Simulation summary

When a regular Si-Si bond with added NH near the interface of SiO2 on Si(001) (model 3) (1.6 angstroms inside the silicon from interface 1) is calculated with HISS (remark: one site in one model; shallow levels aren't counted; a lower structure may be missing), the thermodynamically stable charge state across the entire band gap of Si is 0.00 e.